When a two-dimensional structure of SnGe5S4Se8 is calculated with HSE (remark: doubtful: it includes the strain energy of another functional's geometry), the mixing enthalpy ΔH_mix with respect to Sn3S2Se4 and Ge3S2Se4 in the same 2D structure is -10.71 meV atom⁻¹.